Computed values

Within PBEsol+U, a hole in corundum Ga2O3 at strains of +0.7% and 0% is found to have a self-trapping energy of 1.10 eV, a hopping barrier of 0.518 eV and an optical depth of 2.86 eV.